DFT results

## Zn3Ca2Sr (P4/mmm)
MACE-MPA-0 (machine-learned potential) results
bulk modulus: 27 GPa

## Al2CuTi3 (P2/m), neutral aluminum antisite on the copper site (Al_Cu), 24-atom simulation cell
LDA results
density of states within about 0.4 eV of the Fermi level: 0.931 states/eV per atom

## Na2MnSnSe4 (P-4)
r2SCAN results
lattice constant a: 6.768 Å
lattice constant c: 10.19 Å

## AlInTe3 (P2_1/c)
PBEsol+D3(BJ) results
remark: doubtful: it includes the strain energy of another functional's geometry
energy of formation: -0.21 eV per atom